First-principles data

Sb3Se4 (P63/m, no. 176)
functional: r²SCAN
length of lattice vector a: 10.81 angstrom
c lattice constant: 3.934 angstrom
density: 5.679 g/cm3
average nearest-neighbor distance: 2.809 angstrom

lead metasilicate (PbSiO3) (Pm-3m, no. 221)
functional: MS2
electron effective mass: 0.30 m_0

SrGeS3 (Pm-3m, no. 221)
functional: MACE-MPA-0 (machine-learned potential)
remark: without LO-TO splitting
highest Γ-point phonon frequency: 163 cm^-1

ordered Ti3Sc0.5In0.5N (P4/mmm, no. 123)
functional: PET-OMAD-S (machine-learned potential)
V/N: 14.5 A^3/atom